{"compound": "bare α-Al2O3(0001)", "system": "surface Al atom (bonded to 3 O, and to Br of the adsorbate; 0.4 Å above the adsorbate-free surface's top heavy atom; one of 3 alike) beside reacted SiBr4 (split into Br3Si (on Al and O) and Br (on Al)), coverage 0.73 per nm²", "method": "r2SCAN on r2SCAN+rVV10 geometries", "remark": "other products may be lower", "ground-state QTAIM charge of Al [e]": 2.45, "net Bader charge of the core-ionized aluminum atom, core-hole charge included [e]": 2.80}